DFT results

| crystal | space group | case | theory | remark | result | experiment |
|---|---|---|---|---|---|---|
| Mg8LaSb6 | R-3 | (11-20) surface, 8.1 Å film | LDA | doubtful: it includes the strain energy of another functional's geometry | surface energy σ 0.81 J m⁻² | - |
| orthorhombic nickel silicide (Ni5Si2) | Cccm | (110) facet, 10.0 Å thin film | HSE03 | - | electronic DOS in a window of about ±0.2 eV centered on the Fermi energy 0.475 states/eV per atom | - |
| GeSb2Te4 | R-3m | neutral Ge-on-Sb antisite, 28-atom cell | revTPSS | - | electronic DOS in a window of about ±0.4 eV centered on the Fermi energy 0.422 states/eV per atom | - |
| rhombohedral Mg-Ag-Cu compound Mg4Ag2Cu | R-3m | point defect V_Mg⁰ (13-fold site), 28-atom host supercell | HSE06 | - | electronic DOS in a window of about ±0.4 eV centered on the Fermi energy 0.293 states/eV per atom | - |
| tetragonal La2Zr2O5Te2 | I4/mmm | (101) facet, 12.2 Å thin film | r²SCAN+D3(BJ)-ATM | - | surface energy σ 0.87 J m⁻² | - |
| monoclinic Sn4AsSeS2 | P2/m | - | rev-vdW-DF2 | - | electronic DOS in a window of about ±0.4 eV centered on the Fermi energy 0.379 states/eV per atom | - |
| tetragonal Mg-V-Ru compound MgVRu2 | P4/mmm | (110) facet, 4.2 Å thin film | r2SCAN | - | workfunction 4.58 eV | - |
| tetragonal Sc-Cu-Ga compound Sc2CuGa2 | P4/mbm | (100) facet, 9.7 Å thin film | HSE12s | doubtful: it includes the strain energy of another functional's geometry | surface energy σ 1.63 J m⁻² | - |
| Ir2S3 | Pbcn | (010) surface, 9.0 Å film | r2SCAN | - | surface energy σ 1.46 J m⁻² | - |
| hexagonal Ru-Co-Cu compound Ru2CoCu | P-6m2 | - | PET-OMat-S (machine-learned potential) | - | ΔHf 0.21 eV per atom | - |
| monoclinic Ge8S3Se4Te | Cm | - | PBEsol | - | a-axis length 6.756 Å; lattice constant b 3.890 Å; lattice constant c 26.12 Å | - |
| MgNi4Zn | F-43m | In substituting for Zn, 1 in 4 | optB86b-vdW | doubtful: it includes the strain energy of another functional's geometry | substitution energy E_sub -0.11 eV | - |
| orthorhombic Sc-Pt-Ga compound Sc2Pt2Ga | Immm | point defect Si_Ga, 1 in every 6 substituted | r²SCAN+D3(BJ)-ATM+SOC | - | electronic DOS in a window of about ±0.4 eV centered on the Fermi energy 0.618 states/eV per atom | - |
| rhombohedral zirconium selenide (Zr5Se8) | R-3m | - | r2SCAN | - | cell volume per atom 24.0 Å³/atom | - |
| tetragonal nickel silicide (Ni3Si) | I4/mmm | (100) facet, 3.5 Å thin film | TASK | - | calculated Eg 0.00 eV | bulk Ni3Si (Pm-3m): band gap = 0 eV (metallic, no gap) |
| Ca-Sc-Pd compound Ca2ScPd3 | - | (101) slab, about 10 Å thick, orientation given in the ordered crystal's axes, with lanthanum in place of the outermost calcium | MVS | - | workfunction 2.90 eV | - |
| trigonal palladium tin phosphide (Pd6Sn2P) | P31m | point defect As_Sn, 1 in every 12 substituted | optPBE-vdW | doubtful: it includes the strain energy of another functional's geometry | substitution energy E_sub 0.78 eV | - |
| TaSnSSe3 | Pm | sheet, 1 layer | optPBE-vdW | - | cleavage energy 0.32 J m⁻² | - |
| AuSb2S2 | P21/m | sheet, 2 layers | HSE06 | doubtful | workfunction 5.31 eV | - |
| Ba2Cu4Zn5 | C2/m | (100) surface, 10.2 Å film | PBEsol | - | workfunction 2.62 eV | - |
| hexagonal titanium niobium gallium carbide (TiNbGaC) | P-6m2 | point defect Si_C, x_Si = 25% | r2SCAN | - | a-axis length 3.056 Å; lattice constant c 14.45 Å; mean dopant-site bond length (CN = 6) 2.721 Å; volumetric strain based on volume per atom 4.770 % | - |
| CaSc4Ga5 | P4/mmm | (101) surface, 9.9 Å film | v2-sregTM | - | workfunction 3.57 eV | - |
| cubic W-Ir-Al compound W6IrAl | Pm-3 | point defect Hg_Al, 1 in every 4 substituted | PBEsol | - | electronic DOS in a window of about ±0.4 eV centered on the Fermi energy 0.762 states/eV per atom | - |
| In2TiO5 | Cmcm | - | mBEEF | - | calculated widest DOS gap near the Fermi level EF 3.224 eV; calculated occupied-unoccupied gap 3.224 eV | - |
| cubic Mg-Ti-Ir-Rh compound MgTiIrRh | F-43m | point defect Pt_Rh, 1 in every 8 substituted | r²SCAN+SOC | - | electronic DOS in a window of about ±0.4 eV centered on the Fermi energy 0.384 states/eV per atom | - |
| orthorhombic Pt-Al compound Pt5Al3 | Pbam | - | r2SCAN | - | electronic DOS in a window of about ±0.4 eV centered on the Fermi energy 0.276 states/eV per atom | - |
| Pt-Ag compound PtAg | - | (110) slab, approx. thickness: 8 Å, orientation: {100} (parent cubic basis), substitution: Cd for outermost Ag | PBEsol | - | ⟨dNN⟩ 2.738 Å; height difference Δz between the highest and lowest atoms 6.392 Å; substituent–host nearest-neighbor distance in the film 2.754 Å | - |
| tetragonal BaHgAsF | P4/nmm | (100) facet, 8.9 Å thin film | PBEsol | - | calculated smallest direct gap 0.672 eV | - |
| orthorhombic Co-Pt-Ni-Al compound Co2PtNi2Al3 | Cmmm | point defect V_Co⁰, 32-atom host supercell | r2SCAN | - | electronic DOS in a window of about ±0.4 eV centered on the Fermi energy 0.541 states/eV per atom; spin polarisation near the Fermi level -28.06 %; net magnetic moment of the simulation cell (spin only) 9.28 μB; largest single-site spin moment (m_max) 1.358 μB | - |
| hexagonal Mg-Au-Bi compound Mg6AuBi2 | P-62m | - | HSE06 | - | electronic DOS in a window of about ±0.4 eV centered on the Fermi energy 0.199 states/eV per atom | - |
| Hf2Ta2NbC5 | I4/mmm | - | PBEsol+DMFT | - | largest long-lived d-shell local moment in the paramagnetic state 0.061 μB; maximum instantaneous local moment of a d shell 1.651 μB; mass enhancement factor 1.016 | - |
| orthorhombic Si8CGe7 | Pmm2 | point defect V_Si⁰ (site 2 of 6), vs. pure elements, 32 atoms/cell | optPBE-vdW | doubtful: it includes the strain energy of another functional's geometry | E_form 1.72 eV | - |